compound  space group  functional  mean nearest-neighbour (NN) distance of rubidium for a coordination number of 6 [Å]  mean nearest-neighbour (NN) distance of potassium for a coordination number of 6 [Å]
K5RbBr6  Cm  DFT-HSE06  3.444  3.352
KRb5Br6  Cm, no. 8  DFT-HSE06  3.484  3.388
KRbCd2Ir2Cl12  C2, no. 5  DFT-HSE06  3.267  3.242